Simulation summary

C6H15NO8 (P21, No. 4) by r2SCAN+rVV10 shifted to the HSE06 gap => RI at 589 nm (almost normal to the bc plane) 1.52, refractive index at 589 nm for light polarized along b 1.57, principal refractive index at 589 nm (axis inclined 3° to c) 1.61
AuBaGe (P-6m2, No. 187) by r²SCAN => visible light transmittance of a 10 nm film 40 %, energy width ΔE of the hyperbolic window 0.24 eV, average interband ε₂ between 800 and 2500 nm 14